First-principles data

crystal; symmetry; theory; bulk modulus B0 [GPa]
YThCo10; #65; r2SCAN meta-GGA; 146